Simulation summary

Ca4ZrTi3Si4O20 [P-1], (110) surface by DFT-r2SCAN -> surface formation energy 0.8 J/m²
Ca2W3O8 (20-1) surface [Cm, #8] by r2SCAN+U (remark: perhaps lowered by a distortion) -> surface formation energy 1.2 J/m²
Mg3Nb2O8 (021) surface [C2/m, #12] by DFT-r2SCAN -> surface formation energy 1.1 J/m²
MnCoSi4 [C2/m], (110) surface, no spin by DFT-r2SCAN -> surface formation energy 1.7 J/m²
Cs4Hg3ZnIn2Al2Te12 (001) surface [C2/c, #15] by DFT-r2SCAN -> surface formation energy 0.1 J/m²
Dy9H11S8 (0001) surface [R-3m, #166] by r2SCAN+rVV10 -> surface formation energy 1.4 J/m²
Ta2Fe2SnTe [P-4m2], (101) surface, no spin by r2SCAN+rVV10 (remark: may be polar) -> surface formation energy 2.3 J/m²
NaLa2BiSe2 (0001) surface [P-3m1, #164] by r2SCAN+rVV10 -> surface formation energy 0.5 J/m²